Simulation summary

| Compound | Symmetry | Theory | Result |
|---|---|---|---|
| ThMn3NiP12 | R-3 | r2SCAN | volume 14 Å3/atom |
| RaBeSiS4 | I-4 | HSE06 | calculated smallest direct gap 4.01 eV |